First-principles data

When N_O-H complex near the a-Al$_{2}$O$_{3}$/a-InGaZn$_{4}$O$_{7}$ interface (distance from interface 1 into the amorphous InGaZn$_{4}$O$_{7}$: 6.4 Å) is calculated with r2SCAN (remark: one site in one model; this method missed its lab check), the O–H separation at charge state 0 is 0.976 angstrom, the harmonic O–H stretching wavenumber in charge state 0 is 3523 1/cm, the anharmonic O-H stretch vibration wavenumber, q = 0 is 3280 1/cm, the harmonic O–deuterium stretch wavenumber, q = 0 is 2565 1/cm and the O-D local vibrational mode (LVM) frequency with anharmonic correction, charge state 0 is 2437 1/cm. When a C dangling bond (backed by three Si) with added OH near the interface of SiO2 on the polar faces of 4H-SiC (0.9 Å into the 4H-SiC from interface 2, the C face, (000-1), of 4H-SiC against SiO2) is calculated with r2SCAN (remark: one site in one model; this method missed its lab check), the O–H separation at charge state 0 is 0.971 angstrom, the harmonic O–H stretching wavenumber in charge state 0 is 3602 1/cm, the anharmonic O-H stretch vibration wavenumber, q = 0 is 3381 1/cm, the harmonic O–deuterium stretch wavenumber, q = 0 is 2623 1/cm and the O-D local vibrational mode (LVM) frequency with anharmonic correction, charge state 0 is 2505 1/cm. When an O vacancy with added NH near the interface of amorphous Al2O3 on amorphous InGaZnO4 (0.6 Å into the amorphous Al2O3 from interface 1) is calculated with r2SCAN (remark: one site in one model; the passivant doesn't stay bonded at the defect; this method missed its lab check), the O–H separation at charge state 0 is 0.973 angstrom, the harmonic O–H stretching wavenumber in charge state 0 is 3597 1/cm, the anharmonic O-H stretch vibration wavenumber, q = 0 is 3381 1/cm, the harmonic O–deuterium stretch wavenumber, q = 0 is 2618 1/cm and the O-D local vibrational mode (LVM) frequency with anharmonic correction, charge state 0 is 2504 1/cm. We ran r2SCAN on W_Ga accompanied by added H near the interface of an a-SiO$_{2}$ layer on a-InGaZnO$_{4}$ (model #2) (distance from interface 1 into the amorphous InGaZnO$_{4}$: 2.5 Å) (remark: one site in one model; the passivant doesn't stay bonded at the defect; its depth differs with its charge; this method missed its lab check) and found that its O–H separation at charge state +4 is 1.001 angstrom, its harmonic O–H stretching wavenumber in charge state +4 is 3019 1/cm, its anharmonic O-H stretch vibration wavenumber, q = +4 is 2629 1/cm, its harmonic O–deuterium stretch wavenumber, q = +4 is 2197 1/cm and its O-D local vibrational mode (LVM) frequency with anharmonic correction, charge state +4 is 1995 1/cm.